Simulation summary

An O atom (bonded to 1 In, 1 Ga and 1 Zn; 3.09 Å from the defect) at interstitial H (charge +1; as a hydroxyl; nearest metals Ga at 2.3 Å, Zn at 2.6 Å, Zn at 2.9 Å, Zn at 3.6 Å and Zn at 3.6 Å) in low-density a-InGaZnO4 (ρ = 5.53 g/cm³) was studied in r²SCAN (remark: not checked against measurements; a learned potential made the glass; includes a lasting rearrangement of the glass; without the cell's charged background, about 0.2 eV higher per unit of positive charge; with the core hole its sign may differ), where its initial-state O 1s core-level binding energy shift relative to the O average in the defect-free film equals -0.53 eV and its change in the atom's initial-state O 1s binding energy on introducing the defect equals -0.06 eV.